First-principles data

r²SCAN+rVV10 gives K4 Np3 S8 Sc1 [No. 166] a distance between the nearest scandium and sulfur atoms of 2.67 Å, a distance between the nearest neptunium and sulfur atoms of 2.80 Å and a distance between the nearest potassium and sulfur atoms of 3.15 Å.
r2SCAN gives Cr1 S2 Sb1 [No. 11] a distance between the nearest chromium and sulfur atoms of 2.37 Å and a distance between the nearest antimony and sulfur atoms of 2.69 Å.
r²SCAN+U gives B1 H5 N1 O9 P2 V1 [No. 14] a distance between the nearest hydrogen and oxygen atoms of 0.97 Å, a distance between the nearest nitrogen and hydrogen atoms of 1.02 Å, a distance between the nearest boron and oxygen atoms of 1.46 Å, a distance between the nearest phosphorus and oxygen atoms of 1.51 Å and a distance between the nearest vanadium and oxygen atoms of 1.95 Å.
r2SCAN gives As2 Hg1 Li4 [No. 166] a distance between the nearest mercury and arsenic atoms of 2.49 Å and a distance between the nearest lithium and arsenic atoms of 2.62 Å.
r2SCAN predicts that Ag6In5Ga [Immm] has a distance between the nearest indium and gallium atoms of 2.95 Å and a distance between the nearest silver and indium atoms of 2.98 Å.
r2SCAN predicts that K1 O3 Ru1 [No. 148] has a distance between the nearest ruthenium and oxygen atoms of 1.95 Å and a distance between the nearest potassium and oxygen atoms of 2.55 Å.
r2SCAN predicts that B1 Sc3 Sn1 [No. 221] has a distance between the nearest scandium and boron atoms of 2.32 Å and a distance between the nearest scandium and tin atoms of 3.29 Å.
r²SCAN+U gives As2 Ba2 Co1 O8 [No. 2] a distance between the nearest arsenic and oxygen atoms of 1.68 Å, a distance between the nearest cobalt and oxygen atoms of 2.06 Å and a distance between the nearest barium and oxygen atoms of 2.63 Å.
r²SCAN+rVV10 gives Fr2MnPo2 [Ibam] a distance between the nearest manganese and polonium atoms of 2.84 Å and a distance between the nearest francium and polonium atoms of 3.93 Å.
r²SCAN+rVV10 predicts that Ba3Ni2Sb4 [C2/m] has a distance between the nearest nickel and antimony atoms of 2.53 Å and a distance between the nearest barium and antimony atoms of 3.39 Å.
r²SCAN+U+rVV10 predicts that Cl5 Ga1 Mn1 [No. 15] has a distance between the nearest gallium and chlorine atoms of 2.18 Å and a distance between the nearest manganese and chlorine atoms of 2.43 Å.
r²SCAN+rVV10 gives Cl6 Er1 Mg1 Na1 [No. 163] a distance between the nearest magnesium and chlorine atoms of 2.50 Å, a distance between the nearest erbium and chlorine atoms of 2.61 Å and a distance between the nearest sodium and chlorine atoms of 2.80 Å.
r²SCAN+rVV10 gives Eu1 K1 P1 S4 [No. 11] a distance between the nearest phosphorus and sulfur atoms of 2.03 Å, a distance between the nearest europium and sulfur atoms of 2.93 Å and a distance between the nearest potassium and sulfur atoms of 3.24 Å.
r2SCAN predicts that Al2 Cu5 Sc1 [No. 123] has a distance between the nearest copper and aluminum atoms of 2.54 Å, a NN Cu–Cu separation of 2.54 Å and a distance between the nearest scandium and copper atoms of 2.66 Å.
r²SCAN+rVV10 predicts that Ag1 Br2 I1 [No. 12] has a distance between the nearest iodine and bromine atoms of 2.74 Å and a distance between the nearest silver and bromine atoms of 2.83 Å.
r2SCAN gives Ce1 Ni2 Si2 [No. 139] a distance between the nearest nickel and silicon atoms of 2.31 Å and a distance between the nearest cerium and silicon atoms of 3.10 Å.
r2SCAN predicts that Au1 Mo2 Nb3 [No. 123] has a distance between the nearest niobium and molybdenum atoms of 2.73 Å and a distance between the nearest niobium and gold atoms of 2.88 Å.
r2SCAN gives B2 Ge1 Mg2 Ru5 [No. 127] a distance between the nearest ruthenium and boron atoms of 2.17 Å, a distance between the nearest ruthenium and germanium atoms of 2.55 Å and a distance between the nearest magnesium and boron atoms of 2.61 Å.
r²SCAN+U+rVV10 gives Cl6 Cr1 H8 N2 [No. 225] a distance between the nearest nitrogen and hydrogen atoms of 1.02 Å and a distance between the nearest chromium and chlorine atoms of 2.30 Å.
r²SCAN+U predicts that Ba2 F11 V2 Y1 [No. 145] has a distance between the nearest vanadium and fluorine atoms of 2.03 Å, a distance between the nearest yttrium and fluorine atoms of 2.12 Å and a distance between the nearest barium and fluorine atoms of 2.59 Å.
r2SCAN gives Cu6 Ga5 La3 [No. 71] a distance between the nearest copper and gallium atoms of 2.52 Å and a distance between the nearest lanthanum and copper atoms of 2.99 Å.
r2SCAN gives Mg1 N1 Sc2 Sn1 [No. 123] a distance between the nearest magnesium and nitrogen atoms of 2.17 Å, a distance between the nearest scandium and nitrogen atoms of 2.23 Å and a distance between the nearest scandium and tin atoms of 3.11 Å.
r2SCAN gives TaVC [P3m1] a distance between the nearest vanadium and carbon atoms of 2.05 Å and a distance between the nearest tantalum and carbon atoms of 2.17 Å.
r²SCAN+U gives In1 Ni2 O4 [No. 227] a distance between the nearest nickel and oxygen atoms of 2.02 Å and a distance between the nearest indium and oxygen atoms of 2.06 Å.